First-principles data

Formula & Case & Theory & Remark & Smallest bonded Mo–Mo distance [Å] & Length of the longest molybdenum–molybdenum bond [Å] & Mo–C(ads) bond length [Å] \\
\hline
clean (110) surface of molybdenum & surface Mo atom (bonded to 10 Mo, and to C of the adsorbate; level with the adsorbate-free surface's top heavy atom; one of 3 alike) beside reacted AlMe2(OiPr) (split into C4H10AlO (on Mo) and CH3 (on Mo)), surface coverage 0.89 nm⁻² & r2SCAN+rVV10 & other products may be lower & 2.67 & 3.15 & 2.42 \\